We ran rev-vdW-DF2//r2SCAN+rVV10 on the reaction O-AlMe(OiPr)* → O-AlMe(OH)* + MeCH=CH2 (alkene elimination; following O-H* + AlMe2(OiPr) → O-AlMe(OiPr)* + CH4; the grafted Al is bonded to one O and one OH of the surface) on (0001)-oriented α-Al2O3 with a hydroxylated surface, 15.3 bridge-bonded OH per nm² (lateral cell area of 1.37 nm²) (remark: not checked against measurements) and found that its ΔE_rxn (separated products) is 0.80 eV, its reaction energy, final state = products on the surface before desorption is 0.43 eV and its desorption energy of the gas-phase product is 0.37 eV.
When surface decomposition of Si2Cl6* to SiCl2SiCl3* + Cl* on the Si termination of TaSi2(10-12) is calculated with optB88-vdW//rev-vdW-DF2 (remark: not checked against measurements), the reaction energy at infinite separation of the adsorbed species is -1.13 eV.
We ran rev-vdW-DF2 on the carbon-depositing step CCCHCCHCC* → CCHCCHCC* + C* on the (10-15) face of ruthenium (remark: not checked against measurements) and found that its reaction energy at infinite separation of the adsorbed species is -0.17 eV.
When dissociation of adsorbed CH3F into adsorbed CH3 and an adsorbed F atom on Al-terminated γ-TiAl(110) is calculated with rev-vdW-DF2 (remark: not checked against measurements), the reaction energy at infinite separation of the adsorbed species is -1.72 eV.
When the surface reaction H2* + Cl* → HCl* + H* on the Co/Si-terminated CoSi2(110) surface is calculated with r2SCAN+rVV10//rev-vdW-DF2 (remark: not checked against measurements), the reaction energy at infinite separation of the adsorbed species is 1.02 eV.
When Rh(CH2CHCH2)(CO)2(ads) → Rh(CH2CHCH2)(CO)(ads) + CO(ads) on mixed-terminated (Al/Rh) RhAl(110) is calculated with optB88-vdW//rev-vdW-DF2 (remark: this method puts whole depositions too far uphill), the reaction energy at infinite separation of the adsorbed species is -0.42 eV.
When the reaction AlH(N(CH3)2)* → Al(N(CH3)2)* + H* on Mo(110) is calculated with optB88-vdW//rev-vdW-DF2 (remark: this method puts whole depositions too far uphill; a bond is so stretched that an adsorbate may be little more than its pieces), the reaction energy at infinite separation of the adsorbed species is -0.23 eV.
When the reaction CH3N(CH)CHCN(CH2)CH3* → CH3N(C)CHCN(CH2)CH3* + H* on Co(0001) is calculated with r2SCAN+rVV10//rev-vdW-DF2 (remark: not checked against measurements; its magnetic state may differ from rev-vdW-DF2's), the reaction energy at infinite separation of the adsorbed species is -0.22 eV.
We ran RPBE//rev-vdW-DF2 on CH2CHCCH2* → CH2CCHCH* + H* on Ir(111) (remark: not checked against measurements) and found that its reaction energy at infinite separation of the adsorbed species is 0.13 eV.
When the reaction cyclo[C(CH2)CHCHCHCH]* → cyclo[C(CH2)CCHCHCH]* + H* on Al/Sc-terminated Al3Sc(111) is calculated with optB88-vdW//rev-vdW-DF2 (remark: not checked against measurements), the reaction energy at infinite separation of the adsorbed species is 0.07 eV.
When the reaction Zr-O + NH3 → Zr-NH2 + H-O of one molecule with one Zr-O bond in ZrO2 in non-crystalline form (for one representative 2.02 Å Zr–O bond, attacked Zr coordinated by 7 O, leaving O by 3 Zr, at 107° and 145° to the breaking bond) is calculated with rev-vdW-DF2 on r2SCAN+rVV10 geometries (remark: the same calculation in r2SCAN+rVV10 missed its lab check on reaction energies; a learned potential made the glass; other bonds change too; the search is unsure in glasses with a metal; the attacked bond doesn't fully break), the ΔEr with respect to the isolated gas molecule and the empty glass host (exothermic if < 0) is 1.89 eV.
We ran rev-vdW-DF2 on the elementary step MoOCl4(ads) + H(ads) → MoOCl3(ads) + HCl(ads) on the Si-terminated (110) surface of Mo5Si3 (remark: this method puts whole depositions too far uphill; a bond is so stretched that an adsorbate may be little more than its pieces) and found that its reaction energy at infinite separation of the adsorbed species is 0.72 eV.
When the reaction O-H* + Si(nPr)(OMe)3 → O-Si(nPr)(OMe)2* + MeOH (Si(nPr)(OMe)3 = trimethoxy(propyl)silane) on amorphous MoO3 surface bearing 4.1 OH groups per square nanometer, a model of the native oxide on Mo metal (slab cell with a surface area of 1.46 nm²) is calculated with rev-vdW-DF2//r2SCAN+rVV10 (remark: not checked against measurements; one patch of a glass that a learned potential made), the reaction energy from the separated reactants to the adsorbed products is -0.62 eV, the E(separated products) − E(separated reactants) is -0.33 eV and the E_des of the gaseous product is 0.29 eV.
When the etch step (*Si)SiI3 + I(g) → *Si• + SiI4(g) (I• breaking the last Si-Si back bond) on Si(111) covered by 1 ML H (one per top Si atom) (A = 1.15 nm² per surface cell) is calculated with RPBE//r2SCAN+rVV10 (remark: not checked against measurements; its electronic state is in doubt; without the halogen atom's spin-orbit coupling), the energy of the adsorbed products relative to the separated reactants, before desorption is -0.72 eV.
We ran ωB97M-V//r2SCAN+rVV10 on the reaction O-H* + HfCp2Me2 → O-Hf(C5H5)Me2* + CpH (HfCp2Me2 = bis(cyclopentadienyl)dimethylhafnium) at a full inhibitor layer of bis(dimethylamino)dimethylsilane (bound by SiMe2(NMe2)2 + H* → SiC4H12N* + C2H7N; 1.7 per nm²), less one molecule per cell, on amorphous HfO2 with 6.7 OH per nm² (1.19 nm² cell) (remark: not checked against measurements; includes a rearrangement of the surface; one patch of a glass that a learned potential made) and found that its reaction energy from the separated reactants to the adsorbed products is -0.85 eV.
We ran rev-vdW-DF2 on r2SCAN+rVV10 geometries on the reaction Si-O + NH3 → Si-NH2 + H-O of one molecule with one Si-O bond in organosilicate glass (SiCOH) with CH3/Si = 2/3 (Si27C18O45H54 model) (for one representative 1.61 Å Si–O bond, attacked Si coordinated by 4 O, leaving O by 2 Si, Si–O–Si angle 139°) (remark: the same calculation in r2SCAN+rVV10 missed its lab check on reaction energies; the glass is a bond-switching model) and found that its ΔEr with respect to the isolated gas molecule and the empty glass host (exothermic if < 0) is 0.75 eV.
We ran optB88-vdW//r2SCAN+rVV10 on the reaction SiMe3(NHSiMe3) → C6H18NSi2* + H* (by C-H scission; SiMe3(NHSiMe3) = hexamethyldisilazane) on bare Cu(111) (0.88 nm² cell) (remark: not checked against measurements) and found that its reaction energy from the separated reactants to the adsorbed products is -0.12 eV.
We ran rev-vdW-DF2 on the reaction Ti(NH2)Cl2* → TiCl2* + NH2* on N/Ti-terminated TiN(100) (remark: this method puts whole depositions too far uphill) and found that its reaction energy at infinite separation of the adsorbed species is 1.16 eV.
When the reaction O-H* + TiI4 → O-TiI3* + HI on a-SiO2 with a surface OH coverage of 4.1 per nm² (slab cell with a surface area of 1.45 nm²) is calculated with ωB97M-V//r2SCAN+rVV10 (remark: not checked against measurements; one patch of a glass that a learned potential made; the slab has a lower form), the reaction energy from the separated reactants to the adsorbed products is -0.94 eV, the E(separated products) − E(separated reactants) is -0.68 eV and the E_des of the gaseous product is 0.26 eV.
We ran r2SCAN+rVV10 on the reaction CH3* + H* → CH4(g) (recombinative desorption) at two bonded surface atoms (Ga-CH3 and N-H) on otherwise clean (10-10)-oriented Al0.25Ga0.75N surface (lateral cell area of 1.29 nm²) (remark: not checked against measurements; one random arrangement of the alloy) and found that its ΔE_rxn (separated products) is 1.69 eV, its reaction energy, final state = products on the surface before desorption is 1.42 eV and its desorption energy of the gas-phase product is 0.27 eV.
We ran RPBE//rev-vdW-DF2 on the surface reaction CCCHCHCC_ads → CCCHCCC_ads + H_ads on IrAl(110), Al/Ir termination (remark: not checked against measurements) and found that its reaction energy at infinite separation of the adsorbed species is 0.93 eV.
When the reaction Te (adatom) + Si (top layer) → Te (top layer) + Si (adatom) (an adatom's exchange into the top layer) on biaxially strained (+3.0%) clean Si(001)-(2×1) (lateral cell area of 2.51 nm²) is calculated with r2SCAN+rVV10 (remark: not checked against measurements; a bare dimer is flat rather than buckled in some state; on this stretched face a flat dimer may be lower), the energy change of the reaction is 0.55 eV and the reaction energy to the product, at the best site found is 0.34 eV.
When the surface reaction CH2NH2_ads → CHNH2_ads + H_ads on CoSi(100), Co/Si termination is calculated with rev-vdW-DF2 (remark: not checked against measurements), the reaction energy at infinite separation of the adsorbed species is 0.27 eV.
We ran r2SCAN+rVV10//rev-vdW-DF2 on the reaction Si3H8* + F* → SiH3SiH2SiH2* + HF* on Si-terminated tetragonal WSi2(112) (remark: not checked against measurements) and found that its reaction energy at infinite separation of the adsorbed species is 0.86 eV.